First-principles data

Formula & Space group & System & Functional & Result \\
\hline
BaIn$_{4}$O$_{7}$ & Cmcm & - & DFT-r2SCAN & average volume per atom 14.1 Å3/atom \\
Sr$_{6}$Ce$_{2}$O$_{9}$ & Cmcm & gap: HSE06, wavelength: 589, thickness: 500 & an independent-particle absorption spectrum (r2SCAN, shifted to HSE06's gap) & calculated absorption onset offset E$_{onset}$ − E$_{g}$ 0.23 eV; RI at 589 nm 1.90; optical birefringence at 589 nm 0.018 \\
CsLi$_{2}$Bi & P$\bar{3}$m1 & - & r2SCAN+rVV10 & Wulff-averaged surface energy 0.14 J/m^2; flatness of the Wulff construction 3.68; degree of elongation of the equilibrium particle shape 1; formation energy of a 5 nm nanoparticle -0.497 eV per atom \\
Zn4In5Ga3S16 & R-3m & - & DFT-r2SCAN & heat of formation -0.79 eV per atom \\